DFT results

r2SCAN run on Co5Ge2B (100) (I4/mcm) finished: work function = 4.82 eV
HSE06 run on InAl3As4 (I-42m) finished: theoretical direct band gap = 2.18 eV, theoretical E_gap with SO coupling = 2.03 eV, D_calc = 4.26 g/cc, energy relative to competing phases = 5 meV/atom
r2SCAN run on Sc2RuZn3 (R-3m) finished: 1/α at 30.4 nm (TDDFT) = 8.7 nm, 1/α at 58.4 nm (TDDFT) = 17.2 nm, R(30.4 nm) from TDDFT = 2.46 %, R(58.4 nm) from TDDFT = 3 %
HSE06 run on Ca2AgBiTe4 (Cmmm) finished: theoretical band gap = 0.41 eV
rev-vdW-DF2 run on Rb2PdTeS (Imm2) finished: formation energy = -0.86 eV atom⁻¹
r2SCAN run on Mn3FeNi6 (Cm) finished: formation energy = -0.14 eV atom⁻¹
r2SCAN run on LaBiO4 (C2/c) finished: theoretical band gap = 1.45 eV
r2SCAN+U run on NaCuO2 (C2/m) finished: D_calc = 4.34 g/cc, energy relative to competing phases = -62 meV/atom